First-principles data

formula, space group, case, method, electronic DOS in a window of about ±0.4 eV centered on the Fermi energy [states/eV per atom]
trigonal Bi3Ca9N2, P-3m1, "neutral N vacancy, calculated in a cell of 28 atoms", DFT-LDA, 0.499